Calculated properties

Within r2SCAN, an O atom (bonded to 2 In and 1 Zn; 3.78 Å from the defect) at interstitial H (charge +1; as a hydroxyl; nearest metals Zn at 2.5 Å, In at 2.5 Å, In at 2.7 Å, In at 2.7 Å and In at 2.8 Å) in a-InZnO (In:Zn = 1:2) (remark: such values missed their lab check; a learned potential made the glass) is found to have a NQCC C_Q for ¹⁷O of 4.54 MHz and an EFG asymmetry parameter η of 0.38.

An O atom (bonded to 1 In and 2 Zn at 1.83 to 2.11 Å) in InGaZnO4 in a low-density amorphous state at 5.24 g/cm³ (quenched, defect-free, sample ID 6) was studied in LAK on r2SCAN geometries (remark: such values missed their lab check; a learned potential made the glass), where its NQCC C_Q for ¹⁷O equals 4.66 MHz.

An O atom (bonded to 1 In, 1 Ga and 1 Zn at 1.79 to 2.12 Å) in a-InGaZnO (In:Ga:Zn = 1:3:2) (quenched, defect-free, sample ID 5) was studied in r2SCAN with semicore states (remark: such values missed their lab check; a learned potential made the glass), where its NQCC C_Q for ¹⁷O equals 5.71 MHz.

Within r2SCAN, an O atom (bonded to 2 In and 1 Ga; 3.12 Å from the defect) at an O vacancy (charge 0; the missing O was bonded to 3 In and 1 Ga; nearest metals In at 1.8 Å, Ga at 1.9 Å, In at 2.6 Å, In at 3.4 Å and In at 3.6 Å) in a-InGaZnO (In:Ga:Zn = 2:1:1) (remark: such values missed their lab check; a learned potential made the glass) is found to have a NQCC C_Q for ¹⁷O of 4.54 MHz and an EFG asymmetry parameter η of 0.51.

An O atom (bonded to 1 In and 2 Ga; 3.04 Å from the defect) at an O vacancy holding one H (charge +1; as H on metal; the missing O was bonded to 2 In, 1 Ga and 1 Zn; nearest metals Ga at 1.9 Å, Zn at 2.5 Å, In at 2.7 Å, In at 3.1 Å and In at 3.6 Å) in a-InGaZnO (In:Ga:Zn = 3:2:1) was studied in LAK on r2SCAN geometries (remark: such values missed their lab check; a learned potential made the glass; the sign means little, as η is near 1), where its NQCC C_Q for ¹⁷O equals -3.79 MHz.

Within r2SCAN, an O atom (bonded to 3 Ga at 1.86 to 2.09 Å) in am-Ga2O3 (quenched, defect-free, sample ID 3) (remark: such values missed their lab check; a learned potential made the glass) is found to have a NQCC C_Q for ¹⁷O of 6.32 MHz and an EFG asymmetry parameter η of 0.34.

An O atom (bonded to 2 In and 2 Zn; 3.76 Å from the defect) at an O vacancy holding one H (charge +1; as H on metal; the missing O was bonded to 2 In and 2 Zn; nearest metals Zn at 1.9 Å, In at 2.0 Å, In at 2.2 Å, Zn at 2.4 Å and Zn at 3.0 Å) in a-InGaZnO (In:Ga:Zn = 5:1:6) was studied in r2SCAN (remark: such values missed their lab check; a learned potential made the glass; the sign means little, as η is near 1), where its NQCC C_Q for ¹⁷O equals 2.65 MHz and its EFG asymmetry parameter η equals 0.96.

An O atom (bonded to 2 In and 1 Ga; 2.56 Å from the defect) at interstitial H (charge -1; as H on metal; nearest metals In at 1.8 Å, Ga at 1.9 Å, Zn at 3.3 Å, In at 3.4 Å and In at 3.4 Å) in amorphous In-Ga-Zn oxide (In:Ga:Zn = 2:2:1) was studied in LAK on r2SCAN geometries (remark: such values missed their lab check; a learned potential made the glass; usually not the lowest form at this charge; includes a lasting rearrangement of the glass), where its NQCC C_Q for ¹⁷O equals 4.93 MHz.

Within HSE06 on r2SCAN geometries, an O atom (bonded to 2 In and 2 Ga; 3.93 Å from the defect) at an O vacancy (charge 0; the missing O was bonded to 1 In, 2 Ga and 1 Zn; nearest metals Ga at 1.6 Å, In at 1.7 Å, Ga at 2.5 Å, Zn at 2.6 Å and In at 3.8 Å) in a-InGaZnO (In:Ga:Zn = 1:2:1) (remark: such values missed their lab check; a learned potential made the glass; the sign means little, as η is near 1) is found to have a NQCC C_Q for ¹⁷O of 2.41 MHz.

An O atom (bonded to 2 Ga and 1 Zn; 3.17 Å from the defect) at an O vacancy holding one H (charge -1; as H on metal; the missing O was bonded to 1 In and 2 Zn; nearest metals Zn at 1.9 Å, Zn at 2.3 Å, Zn at 2.9 Å, In at 2.9 Å and Zn at 3.3 Å) in a-InGaZnO (In:Ga:Zn = 1:1:2) was studied in LAK on r2SCAN geometries (remark: such values missed their lab check; a learned potential made the glass; it may ionize in a larger cell; metals trap two of the electrons, and in HSE06 such forms are almost never as stable as charge +1; includes a lasting rearrangement of the glass), where its NQCC C_Q for ¹⁷O equals 4.01 MHz.

Within r2SCAN, an O atom (bonded to 1 In and 2 Ga; 3.00 Å from the defect) at interstitial H (charge -1; as H on metal; nearest metals Ga at 1.5 Å, In at 3.0 Å, In at 3.0 Å, Ga at 3.1 Å and Ga at 3.2 Å) in a-InGaO (In:Ga = 1:2) (remark: such values missed their lab check; a learned potential made the glass; usually not the lowest form at this charge) is found to have a NQCC C_Q for ¹⁷O of 5.25 MHz and an EFG asymmetry parameter η of 0.12.

An O atom (bonded to 3 In and 1 Zn; 3.45 Å from the defect) at interstitial H (charge -1; as H on metal; nearest metals In at 1.8 Å, Zn at 1.9 Å, In at 2.3 Å, Ga at 2.5 Å and Zn at 3.4 Å) in a-InGaZnO (In:Ga:Zn = 5:1:3) was studied in LAK on r2SCAN geometries (remark: such values missed their lab check; a learned potential made the glass; usually not the lowest form at this charge; the sign means little, as η is near 1), where its NQCC C_Q for ¹⁷O equals 1.77 MHz.